Calculations on KBiO2 (R-3m) with r²SCAN yield a net magnetization of 0.00 μB per atom.
With GGA-PBE, we obtain for LiCo₂ intermetallic (Fd-3m, no. 227) a computed band gap of 0.00 eV.
With HSE06, we obtain for the rubidium tin arsenide Rb₂SnAs₂ (Ibam, no. 72) a computed band gap of 1.58 eV.
With GGA-PBEsol, we obtain for CN₃U₄ (Pm-3m, no. 221) an energy to promote an f electron to empty band states (Hubbard-I limit) of 3.2 eV.